DFT results

When the reaction [C2F3O2]* + Ru(EtCp)2 → EtCp* + [C2F3O2]Ru(EtCp) (Ru(EtCp)2 = bis(ethylcyclopentadienyl)ruthenium) at a full inhibitor layer of CF3COOH (bound by CF3COOH + OH* → C2O2F3* + H2O; 3.4 per nm²) on amorphous SiO$_2$ with 4.1 OH/nm² (1.45 nm² of surface per supercell) is calculated with HSE06-D3(BJ)//r2SCAN+rVV10 (remark: not checked against measurements; from a constrained structure, not a true saddle; one patch of a glass that a learned potential made; the slab has a lower form), the transition-state energy (relative to the separated reactants) is 3.05 eV. We ran r2SCAN+rVV10 on the reaction Si-O + HBr → Si-Br + H-O of one molecule with one Si-O bond in amorphous organosilicate dielectric (SiCOH) averaging 0.67 methyl groups per silicon atom (simulated as Si$_{27}$C$_{18}$O$_{45}$H$_{54}$) (for one 1.65 Å Si–O bond selected for low transition-state energy, attacked Si coordinated by 3 O and 1 C, leaving O by 2 Si, Si–O–Si angle 127°) (remark: barely checked against measurements; the glass is a bond-switching model; probably about 0.2 eV too low, to judge by coupled cluster on molecules) and found that its transition-state energy (relative to the free gas and the empty glass) is 0.72 eV and its activation barrier (from the molecule's lowest state beside the bond) is 0.87 eV. When the reaction Ru(dmbd)(CO)2* + H2 → Ru(dmbd)(CO)(H2)* + CO on β-Si3N4(0001) with 6.0 OH and 6.0 NH per nm², carrying the product of Ru(dmbd)(CO)3 → Ru(dmbd)(CO)2* + CO (1.50 nm² cell) is calculated with ωB97M-V//r2SCAN+rVV10 (remark: not checked against measurements; the reference surface relaxed to a lower form; the slab has a lower form), the transition-state energy (relative to the separated reactants) is 1.36 eV, the largest barrier from a minimum on the path itself is 1.63 eV, the reaction energy (from the separated reactants to the adsorbed products) is 0.94 eV, the reaction energy (from the separated reactants to the separated products) is 1.06 eV and the desorption energy of the gaseous product is 0.13 eV. We ran r2SCAN+rVV10 on the reaction Hf(NMe2)4 → HfC8H24N4(H)* (in which the surface's O-H bond parts, with what it took from the surface in brackets; Hf(NMe2)4 = tetrakis(dimethylamido)hafnium) on amorphous HfO$_2$ with 6.7 OH/nm² (1.19 nm² of surface per supercell) (remark: this method missed its lab check on barriers; from a constrained structure, not a true saddle; one patch of a glass that a learned potential made) and found that its transition-state energy (relative to the separated reactants) is -2.45 eV. When the reaction Ru(tmm)(CO)3 → Ru(tmm)(CO)2* + CO* (Ru(tmm)(CO)3 = tricarbonyl(trimethylenemethane)ruthenium) at a full inhibitor layer of pyridine (bound by pyridine → C5H4N* + ½ H2; 4.7 per nm²) on bare W(110) surface (1.48 nm² of surface per supercell) is calculated with optB88-vdW//r2SCAN+rVV10 (remark: not checked against measurements; a higher saddle may lie on the way; an unconfirmed saddle; the inhibitors move aside, over an unknown barrier), the transition-state energy (relative to the separated reactants) is 2.09 eV, the activation barrier (from the adsorbed state) is 2.69 eV and the shift of the transition-state energy by the inhibitor (inhibited less uninhibited surface, each at its best site) is 6.64 eV. When the reaction B-O + HCl → B-Cl + H-O of one molecule with one B-O bond in borophosphosilicate glass with three B and two P to 14 Si (modelled as Si28B6P4O75) (at one 1.36 Å bond picked as typical, with the attacked B bonded to 3 O, and the leaving O to 1 B and 1 Si at an angle of 137° to the bond) is calculated with PBE0-D3(BJ) on r2SCAN+rVV10 geometries (remark: barely checked against measurements; the glass is a bond-switching model; probably about 0.2 eV too low, to judge by coupled cluster on molecules; the attacked bond doesn't fully break), the transition-state energy (relative to the free gas and the empty glass) is 1.27 eV and the activation barrier (from the molecule's lowest state beside the bond) is 1.32 eV. When the reaction O-[C3H9Si]* + MoO2Cl2 → O-MoOCl2(O[C3H9Si])* at a full inhibitor layer of (dimethylamino)trimethylsilane (bound by SiMe3(NMe2) + H* → SiC3H9* + C2H7N; 2.7 per nm²), less one molecule per cell, on native oxide of molybdenum, modeled as amorphous MoO$_3$ with 4.1 OH per nm² (1.46 nm² of surface per supercell) is calculated with rev-vdW-DF2//r2SCAN+rVV10 (remark: not checked against measurements; from a constrained structure, not a true saddle; one patch of a glass that a learned potential made), the transition-state energy (relative to the separated reactants) is 1.53 eV and the activation barrier (from the adsorbed state) is 2.27 eV. We ran r2SCAN+rVV10 on the reaction Ru(dmbd)(CO)3 → Ru(CO)3* + dmbd* (Ru(dmbd)(CO)3 = tricarbonyl(2,3-dimethylbutadiene)ruthenium) at a full inhibitor layer of butanethiol (bound by BuSH → C4H9S* + ½ H2; 5.6 per nm²), less one molecule per cell, on clean TiN(100) (1.78 nm² of surface per supercell) (remark: not checked against measurements; from a constrained structure, not a true saddle; the inhibitors move aside, over an unknown barrier; the reference layer relaxed to a lower form) and found that its transition-state energy (relative to the separated reactants) is 4.29 eV and its shift of the transition-state energy by the inhibitor (inhibited less uninhibited surface, each at its best site) is 5.35 eV. When the reaction MoO2Cl2 → MoO2Cl* + Cl* at a full inhibitor layer of trimethylamine (bound by NMe3 → C3H8N* + ½ H2; 3.3 per nm²), less one molecule per cell, on bare Mo(110) surface (1.54 nm² of surface per supercell) is calculated with optB88-vdW//r2SCAN+rVV10 (remark: not checked against measurements; an unconfirmed saddle; its electronic state is in doubt), the transition-state energy (relative to the separated reactants) is -4.43 eV. We ran PBE0-D3(BJ) on r2SCAN+rVV10 geometries on the reaction Si-OH + HCl → Si-Cl + H2O of one molecule with one Si-OH bond in Si$_{36}$O$_{75}$H$_6$ model of amorphous SiO$_2$ with a 1:6 OH-to-Si ratio (lowest among the bonds of this kind examined) (remark: barely checked against measurements; the glass is a bond-switching model; probably about 0.2 eV too low, to judge by coupled cluster on molecules) and found that its transition-state energy (relative to the free gas and the empty glass) is 0.67 eV. We ran optB88-vdW//r2SCAN+rVV10 on the reaction O-H* + MoOF4 → O-MoOF3* + HF at a full inhibitor layer of (dimethylamino)trimethylsilane (bound by SiMe3(NMe2) + H* → SiC3H9* + C2H7N; 2.7 per nm²), less one molecule per cell, on amorphous Al2O3 with 7.2 OH per nm² (1.11 nm² cell) (remark: not checked against measurements; one patch of a glass that a learned potential made; the slab has a lower form) and found that its transition-state energy (relative to the separated reactants) is -0.76 eV, its activation barrier (from the adsorbed state) is 0.70 eV, its shift of the transition-state energy by the inhibitor (inhibited less uninhibited surface, each at its best site) is 0.45 eV, its reaction energy (from the separated reactants to the adsorbed products) is -2.04 eV and its reaction energy (from the separated reactants to the separated products) is -1.02 eV. When the reaction HfCl4 → HfCl3* + Cl* at a full inhibitor layer of aniline (bound by aniline + OH* → C6H6N* + H2O; 3.8 per nm²) on disordered RuO$_2$ layer on Ru(0001), with 3.8 OH per nm² (a model of ruthenium's native oxide) (1.57 nm² of surface per supercell) is calculated with r2SCAN+rVV10 (remark: not checked against measurements; one patch of a glass that a learned potential made; the top may be a constrained point on the way into the layer), the transition-state energy (relative to the separated reactants) is 0.52 eV and the shift of the transition-state energy by the inhibitor (inhibited less uninhibited surface, each at its best site) is 2.72 eV.